First-principles data

We ran DFT-r2SCAN on HfAuGa in F-43m, cubic and found that its formation energy is -0.59 eV/atom.
When YNbGa in P4/nmm is calculated with DFT-PBEsol, the theoretical band gap is 0.00 eV.
When ordered TaAl0.75Ga0.25B in Cm, monoclinic is calculated with DFT-r2SCAN, the volume is 12.4 Å³/atom.
When BeCd2Se3 in P3m1, trigonal is calculated with DFT (LDA) (remark: doubtful), the mean electronic relative permittivity is 7.837 and the long-wavelength refractive index (mean over directions) is 2.800.
When PdIn2 in I4/mcm, tetragonal is calculated with SevenNet-0 (machine-learned potential), the shear modulus (Hill average) is 14.30 GPa, the Young's modulus (Hill average) is 40.41 GPa, the elastic constant C11 is 103.7 GPa, the elastic constant C12 is 71.74 GPa, the elastic constant C13 is 68.62 GPa and the elastic constant C33 is 83.20 GPa.
When ordered Cs0.5Na0.5MgAs in P4mm, tetragonal is calculated with PBE0, the elastic constant C33 is 25.06 GPa, the elastic constant C44 is 4.97 GPa, the Poisson's ratio (Hill average) is 0.265, the longitudinal speed of sound in a polycrystal is 3.307 km/s, the transverse speed of sound in a polycrystal is 1.869 km/s and the elastic Debye temperature is 201.0 K.
When Ta2Zr in C2/m, monoclinic is calculated with SG4, the density of states within about 0.4 eV of the Fermi level is 1.324 states/eV per atom.
When HfTiRuPtSb2 in Cc, monoclinic is calculated with DFT-HSE06, the theoretical smallest direct gap is 1.696 eV.
We ran PET-OMat-S+D3(BJ) (machine-learned potential) on Li2CdSiSe4 in I-4, tetragonal and found that its shear modulus (Hill average) is 15.07 GPa, its Young's modulus (Hill average) is 40.02 GPa, its elastic constant C11 is 51.94 GPa, its elastic constant C12 is 28.77 GPa, its elastic constant C13 is 33.59 GPa and its elastic constant C33 is 53.03 GPa.
When IrRh3 in Cmmm, orthorhombic is calculated with DFT-PBEsol, the density of states within about 0.2 eV of the Fermi level is 1.210 states/eV per atom, the mean Fermi velocity is 5.261 10⁵ m/s, the Drude plasma energy (mean over directions) is 9.609 eV and the resistivity times mean free path, ρλ (mean over directions) is 3.548 10⁻¹⁶ Ω m².
When AgAuSn in F-43m, cubic is calculated with PET-MAD-S 1.6 (machine-learned potential), the formation energy is -0.02 eV/atom.
We ran PET-MAD-S 1.6 (machine-learned potential) on K2SnZn2Te4 in C2/m, monoclinic and found that its volume is 32.7 Å³/atom.
When CaLaCoGa in F-43m is calculated with PBEsol+DMFT (remark: not the ground state), the largest lasting moment of a d shell in the paramagnet is 1.622 μB and the largest instantaneous moment of a d shell is 1.852 μB.
We ran DFT-PBEsol on MgCdZr2Zn2 in Imma and found that its density of states within about 0.4 eV of the Fermi level is 0.533 states/eV per atom, its shear modulus (Hill average) is 39.77 GPa, its Young's modulus (Hill average) is 102.3 GPa, its highest zone-centre vibration of the computed cell is 245.4 cm⁻¹, its energy of mixing from MgZrZn and CdZrZn in the P4/nmm structure is -25.73 meV/atom and its Poisson's ratio (Hill average) is 0.286.
We ran MACE-MPA-0 (machine-learned potential) on MgMnP in P4/nmm, tetragonal and found that its formation energy is -0.55 eV/atom.
We ran MACE-MPA-0 (machine-learned potential) on CaRu2C2 in Fddd, orthorhombic (remark: without LO-TO splitting) and found that its highest zone-center phonon frequency is 716 cm-1.
We ran evGW0@r²SCAN on α-NaFeO2-type SrHfN2 and found that its theoretical smallest direct gap is 1.572 eV.
We ran DFT-HSE06 on GeTe in Pnma, orthorhombic and found that its theoretical band gap is 0.95 eV. Experimentally, GeTe (R3m) has an optical gap of 0.8 eV (crystalline, approximate absorption edge, probably Burstein-shifted above the true gap).
We ran optB86b-vdW on ordered Ba0.5Sr0.5PtGe3 in Amm2, orthorhombic (-1.5% [001] uniaxial strain, lateral dimensions fixed) and found that its density of states within about 0.2 eV of the Fermi level is 0.325 states/eV per atom.
When P2Te in P21/m, monoclinic (using the P2Se cell parameters) is calculated with r²SCAN+D3(BJ), the density of states within about 0.2 eV of the Fermi level is 0.232 states/eV per atom.
When AlCl3 in R-3, rhombohedral (6 GPa) is calculated with rVV10, the lowest optical phonon at the zone centre (negative if imaginary) is 136.2 cm⁻¹.
When W2MoC3 in Cm, monoclinic is calculated with DFT-HSE06, the volume is 10.2 Å³/atom.
We ran DFT-r2SCAN on chalcopyrite ZnSiP2 (+1.5% equibiaxial strain in (001)) and found that its strain normal to the (001) plane is -1.379 %.
When Mg8Sr3Er in P-4m2, tetragonal is calculated with PET-OMat-S (machine-learned potential), the bulk modulus is 30 GPa.